Computed values

* gaseous CrO2⁻, quartet, anion of: chromium dioxide: ωB97X-D3(BJ) Cr-O distance (center to ligand) 1.638 Å, O-Cr-O angle 139 degrees
* gaseous CrOCl2⁻, quartet, anion of: dichlorooxochromium: ωB97X-D3(BJ) Cr-O distance 1.605 Å, Cr-Cl distance (center to ligand) 2.274 Å, Cl-Cr-Cl angle 121 degrees, Cl-Cr-O angle 120 degrees
* gaseous CrO2Cl, name: chlorodioxochromium: ωB97X-D3(BJ) Cr-O distance (center to ligand) 1.550 Å, Cr-Cl distance 2.124 Å, Cl-Cr-O angle 121 degrees, O-Cr-O angle 116 degrees
* gaseous CrOF3⁺, singlet, cation of: trifluorooxochromium: ωB97X-D3(BJ) Cr-O distance 1.488 Å, Cr-F distance (center to ligand) 1.638 Å, F-Cr-F angle 111 degrees, F-Cr-O angle 108 degrees
* gaseous CrO3⁻, doublet, anion of: chromium trioxide: ωB97X-D3(BJ) Cr-O distance (center to ligand) 1.608 Å, O-Cr-O angle 120 degrees
* gaseous CrO2Br, name: bromodioxochromium: ωB97X-D3(BJ) Cr-O distance (center to ligand) 1.550 Å, Cr-Br distance 2.265 Å, Br-Cr-O angle 121 degrees, O-Cr-O angle 116 degrees
* gaseous CrO2: PBE0-D3(BJ) Cr-O distance (centre to ligand) 1.585 Å, intrinsic atomic orbital charge on the central Cr 1.38 e, Bader charge on the central Cr 1.75 e
* gaseous CrO2Br⁺, singlet, cation of: bromodioxochromium: ωB97X-D3(BJ) (remark: a ground state's spin is unsure) Cr-O distance (center to ligand) 1.515 Å, Cr-Br distance 2.181 Å, Br-Cr-O angle 111 degrees, O-Cr-O angle 109 degrees